DFT results

Formula; Space group; System; Method; Remark; Result
gas-phase reaction SiMe3(NC4H8) + H2O → SiMe3(OH) + pyrrolidine; -; NC4H8: pyrrolidino; transition-state theory on CCSD(T)//PBE0-D3(BJ); "not checked against measurements; the barrier from the reactants' complex may be much higher"; "log10 of the rate per molecule in s⁻¹ under 100 Pa of the co-reactant (200 °C) -7.6; log10 of the rate per molecule in s⁻¹ under 100 Pa of the co-reactant (300 °C) -6.0; log10 of the rate per molecule in s⁻¹ under 100 Pa of the co-reactant (400 °C) -4.8"
bare monoclinic HfO2(-111); -; "F atom (in C4F5; bonded to C; F-C 1.30 Å; one of 2 alike) of reacted hexafluorobutadiene (split into C4F5 (on Hf and O) and F (on Hf)), coverage 0.76 per nm²"; HSE06 ΔSCF on r2SCAN+rVV10 geometries; "not checked against measurements; other products may be lower"; core-level F 1s binding-energy shift (relative to F bonded to C in gaseous C4F6, 1.31 Å from its heavy neighbour) -1.13 eV
gaseous HBr; -; name: hydrogen bromide; ωB97M-V//ωB97X-D3(BJ); -; change in the cation's energy on relaxing from the neutral's geometry -0.01 eV
Mn-doped m-HfO2 (P21/c), 3.12 cat% Mn, with 1.56% compensating O vacancies; -; stress-free, one quasi-random Hf31MnO63 cell; r2SCAN meta-GGA; not checked against measurements; calculated band gap (counting any defect levels) 2.4 eV
antiparallel bilayer of HfS2 on GaS sliding from AbbA BaC to AbbA CbA stacking; -; sites lettered from the bottom, anions in capitals, strained to a common lattice; DFT-LDA; not checked against measurements; "lattice constant 3.547 Å; change in the electrostatic potential step (vacuum above minus below) -32.9 mV; switchable 2D polarization (half the magnitude of the change in the vertical dipole per area) 0.146 pC/m; sliding barrier (out of AbbA CbA stacking) 25.49 meV per unit cell; sliding barrier per area (out of AbbA CbA stacking) 2.339 meV/Å²; sliding barrier (out of AbbA BaC stacking) 4.90 meV per unit cell"
Σ43 (335)[1-10] symmetric tilt grain boundary in diamond-cubic Ge; -; -; DFT (PBEsol); "not checked against measurements; may depend on the cell's size"; work of separation 1.80 J/m²
diamond cubic silicon; -; (H_i–Ag_Si) defect complex, net spin 2 μB at charge 0 and 1 μB at charge -1; HISS; "the spin is unsure; from an extrapolated curve; such barriers missed their lab check, and real ones can be far lower"; classical capture barrier from the configuration-coordinate curves (electron capture at charge 0) 0.30 eV
non-crystalline Ga-Zn oxide of metal composition Ga:Zn = 2:1; -; "O atom (bonded to 3 Ga; 2.91 Å from the defect) at an O vacancy (charge 0; the missing O was bonded to 3 Ga; nearest metals Ga at 1.4 Å, Ga at 1.6 Å, Ga at 2.3 Å, Ga at 3.4 Å and Zn at 3.4 Å)"; HSE06 on r2SCAN geometries; "such values missed their lab check; a learned potential made the glass"; quadrupole coupling C_Q of ¹⁷O 5.49 MHz
bare Ru(0001); -; "reaction [C2H3O2]* + RuCpEt(CO)2 → [C2H3O2]Ru(C5H5)Et(CO)* + CO (RuCpEt(CO)2 = dicarbonyl(cyclopentadienyl)(ethyl)ruthenium) at a full inhibitor layer of acetic acid (bound by AcOH → C2H3O2* + ½ H2; 7.6 per nm²), 1.57 nm² cell, gas at 10 Pa"; transition-state theory on rev-vdW-DF2//r2SCAN+rVV10; "not checked against measurements; a higher saddle may lie on the way; an unconfirmed saddle; with estimated vibrations"; "Arrhenius activation energy of the reaction from the adsorbed state (250 °C) 2.95 eV; log10 of the rate constant of the reaction from the adsorbed state in s⁻¹ (250 °C) -17.4; log10 of the reverse rate constant in s⁻¹ (250 °C) 7.1; log10 of the reaction probability per collision (250 °C) -32.6"
Pd5AlI2 (palladium aluminum iodide); I4/mmm, No. 139; r2SCAN structure; PBEsol + Boltzmann transport with a constant mean free path; "the same calculation in r2SCAN missed its lab check; without dispersion, so weakly bound layers or chains may lie too far apart; so anisotropic that a polycrystal's value can lie far from the mean"; "apparent carrier density from the size of the mean Hall coefficient at 295 K 1.36 ×10²² cm⁻³; Hall mobility at 295 K per nm of mean free path 1.15 cm²/(V s)"
LaB2C2; P4/mbm, No. 127; r2SCAN structure; HSE06 + Boltzmann transport with a constant mean free path; not checked against measurements; "transverse orbital magnetoresistance Δρ/ρ (averaged over three axes, with field times mean free path at 100 T nm) 0.49 %; transverse orbital magnetoresistance Δρ/ρ (averaged over three axes, with field times mean free path at 1000 T nm) 16 %; longitudinal orbital magnetoresistance Δρ/ρ (averaged over three axes, with field times mean free path at 100 T nm) 0.085 %; longitudinal orbital magnetoresistance Δρ/ρ (averaged over three axes, with field times mean free path at 1000 T nm) 3.2 %"
amorphous In-Ga-Zn oxide (In:Ga:Zn = 3:1:1); -; "In atom (neighbours O at 2.07, 2.13, 2.17 and 2.40 Å; H at 1.82 Å; nearest metal Ga at 3.13 Å; 1.82 Å from the defect) at interstitial H (charge -1; as H on metal; nearest metals In at 1.8 Å, In at 2.2 Å, Ga at 2.6 Å, In at 2.8 Å and In at 3.4 Å)"; LAK ΔSCF on r2SCAN geometries; "not checked against measurements; a learned potential made the glass; usually not the lowest form at this charge; includes a lasting rearrangement of the glass; without the cell's charged background, about 0.2 eV higher per unit of positive charge"; core-level In 3d binding-energy shift (relative to its element's mean in the defect-free film) 0.13 eV
second intermediate in the aqueous cleavage of the Si-H bond of SiH2(GeH3)-H (a cluster model of SiGe) by OH⁻; -; "3 further explicit waters, etchant at 1 mol/L, associative path; at this point: with the bond broken and a new group on the center"; B3LYP-D4/C-PCM; -; "Si-H distance (bond to the leaving group) 3.436 Å; Si-O distance (new bond) 1.652 Å; angle between the new bond and the bond to the leaving group 37 degrees"
InP (indium phosphide); F-43m, No. 216; APB on (110), after sliding sideways from the ideal structure, under 3% compressive strain along the plane's normal, counting the work against that constant stress; LDA on r2SCAN geometries; not checked against measurements; fault energy 380 mJ/m²
dissociative electron attachment to gas-phase ScF2 yielding F⁻ and ScF; -; -; PBE0-D3(BJ)//ωB97X-D3(BJ); not checked against measurements; thermochemical threshold energy at 0 K 3.22 eV
gaseous FeCp2; -; -; PBE0-D3(BJ); -; "dipole moment 0.00 D; HOMO energy -5.84 eV; calculated HOMO-LUMO gap 5.69 eV; zero-point energy 448.3 kJ/mol; standard entropy at 298 K 355 J/(mol K); harmonic wavenumber of the strongest infrared band 490 cm-1"
Mg substituting for Co at the Σ11 (113)[1-10] symmetric tilt grain boundary in fluorite CoSi2; -; substituting for Co 0.5 Å from the boundary plane, one solute atom per 0.94 nm²; r2SCAN meta-GGA; not checked against measurements; segregation energy from a substitutional site in bulk CoSi2 (negative if bound) -2.34 eV
O vacancy with 2 added H atoms near the amorphous SiO2/amorphous InGaZnO4 interface; -; 2.2 Å into the amorphous InGaZnO4 from interface 1; HISS; "one site in one model; a lower structure may be missing; the passivant doesn't stay bonded at the defect; not checked against measurements"; binding energy (positive if bound) relative to 2 free H atoms (charge +2 before and after) 5.25 eV
clean (111) facet of Cu; -; "reaction HfCp(NMe2)3 → C11H22HfN3* + H* (by C-H scission; HfCp(NMe2)3 = (cyclopentadienyl)tris(dimethylamido)hafnium) at a full inhibitor layer of CF3COOH (bound by CF3COOH → C2O2F3* + ½ H2; 6.1 per nm²), 1.48 nm² cell"; optB88-vdW//r2SCAN+rVV10; "not checked against measurements; a higher saddle may lie on the way; a surface atom is drawn up, over an unknown barrier; an unconfirmed saddle; the adsorbed precursor is ionized, so this holds only at about one per cell; the inhibitors move aside, over an unknown barrier"; activation barrier (from the adsorbed state) 2.59 eV
Pca2₁ ZrO2 with 12.5% Ta on cation sites and 6.25% N on anion sites; -; stress-free, one quasi-random Zr28Ta4O60N4 cell, single domain, axis 1 the long one and 3 along the polarization as counted from fluorite; r2SCAN+rVV10; -; "clamped-ion piezoelectric constant e33 0.65 C/m²; internal-strain part of the piezoelectric constant e33 -2.13 C/m²; clamped-ion elastic constant C33 440 GPa"
uncovered (110) face of tungsten; -; "Ru atom (in C8H10O2Ru; bonded to 6 C, and to W of the surface) of the adsorbed product of the step Ru(dmbd)(CO)3 → Ru(dmbd)(CO)2* + CO* (dmbd = 2,3-dimethylbutadiene), coverage 0.88 per nm²"; r2SCAN+rVV10; the product may have lower forms; "shortest bond length Ru-C 1.95 Å; longest bond length Ru-C 2.23 Å; bond length Ru-W (to the surface) 3.05 Å; height above the adsorbate-free surface's top heavy atom 2.3 Å"
TiAl3 (titanium trialuminide); I4/mmm, No. 139; C_i, under 1 bar each of CH4 and H2, if no compound forms; RPBE on rescaled r2SCAN geometries; "not checked against measurements; beyond the dilute limit, so only a formal value"; log10 of the solubility in C atoms per host atom (800 °C) -1.9
the coincidence interface of Al3Sc(111) with Ti-terminated TiN(111); -; matched at 1:4 surface cells, rotated by 0°, TiN strained by -3.4% and -3.4%; r2SCAN meta-GGA; "this method missed its lab check; an idealized interface; the partner is strained, as a thick film wouldn't be"; work of adhesion 3.97 J/m²
non-crystalline In–Ga–Zn oxide with [In]:[Ga]:[Zn] = 3:1:2; -; "O atom (neighbours Ga at 1.90 Å (which has 4 O), Zn at 1.96 Å (3 O), Zn at 2.08 Å (4 O), In at 2.26 Å (5 O); 2.98 Å from the defect) at an O vacancy (charge +2; the missing O was bonded to 1 In and 2 Zn; nearest metals Zn at 2.2 Å, In at 2.6 Å, Zn at 2.9 Å, Zn at 3.2 Å and In at 3.2 Å), 1 eV broadening, energy scale calibrated to ZnO's measured peak"; LAK with a full core hole on r2SCAN geometries; "not checked against measurements; a learned potential made the glass"; "peak cross-section of the O K-edge absorption (1st of 2 peaks) 1.16 Mb; peak cross-section of the O K-edge absorption (2nd of 2 peaks) 0.94 Mb"